Computed values

| Formula | Space group | Theory | Result |
|---|---|---|---|
| Tl3InO6 | Ia-3 | r2SCAN meta-GGA | density 9.48 g/cm³; energy above competing phases 0 meV/atom; cohesive energy 3.62 eV/atom |
| Cs8K4La4H3F21 | P-1 | r2SCAN meta-GGA | density 3.95 g/cm³; energy above competing phases 34 meV/atom; cohesive energy 4.39 eV/atom |
| Ti16Ge5N12 | P-6m2 | r2SCAN meta-GGA | density 5.77 g/cm³; energy above competing phases 24 meV/atom; cohesive energy 6.15 eV/atom; states at Fermi level 0.44 per eV per atom |
| Ba2AlTaO6 | Fm-3m | r2SCAN+rVV10 | density 7.65 g/cm³; energy above competing phases -25 meV/atom; cohesive energy 6.74 eV/atom |